- monoclinic TiGeO₄(001) in P2₁/c, 9.8 Å thin film: DFT-PBEsol EA 4.84 eV
- triclinic Al₈As₂PN₅ in P1, close dopant pair: DFT-PBE (remark: doubtful) pairwise interaction energy ΔE_int (positive = repulsive) 0.008 eV
- rock-salt barium telluride(110) in Fm-3m, 7.5 Å thin film: DFT-PBE surface energy σ 0.54 J/m2
- tetragonal sodium iron arsenide(100) in P4/nmm, 7.9 Å thin film: DFT (r2SCAN) (remark: doubtful: it includes the strain energy of another functional's geometry) surface energy σ 1.16 J/m2
- wurtzite cadmium sulphide, neutral S vacancy (V_S), cell size N_atoms = 36: DFT-PBEsol calculated widest band gap in the vicinity of the Fermi level 1.670 eV, calculated highest occupied to lowest unoccupied eigenvalue gap 1.670 eV [experiment: undoped CdS (greenockite, P63mc): band gap = 2.4 eV]
- orthorhombic chromium(III) oxychloride in Pmmn, ultrathin sheet, thickness of 3 layers: DFT (r2SCAN) hole effective mass (harmonic mean over directions) 0.858 m_e, maximum spin magnetic moment on a single atom 2.910 μ_B
- monoclinic InGaAlN₃ in P2₁: PET-OMat-S+D3(BJ) (machine-learned potential) formation energy from the elements -0.73 eV atom⁻¹
- trigonal InGaNAs in P3m1, neutral Ga antisite on the As site (Ga_As), cell size N_atoms = 36: DFT-PBEsol average outward breathing displacement of the defect's nearest neighbours 0.007 angstrom, greatest distance moved by any host atom 0.102 angstrom
- Pb4MoWO10 in Cm: SevenNet-0 (machine-learned potential) volume per atom 18.8 Å³ per atom
- alpha-PbO in P4/nmm, sheet, 1 layer: RPBE EA 1.49 eV
- Sn3SiGe4 in P-43m, Al substituting for Si, 1 in 4: DFT-PBEsol a-axis length 5.980 angstrom, mean dopant-site bond length (CN = 4) 2.506 angstrom, ΔV_atom/V_atom 0.543 %
- monoclinic ordered Ge₀.₄Si₀.₆(001) in C2/m, H-passivated thin film, t = 10.6 Å: AM05 (remark: doubtful: it includes the strain energy of another functional's geometry) surface formation energy with respect to the bulk and H₂ molecules 0.317 J/m2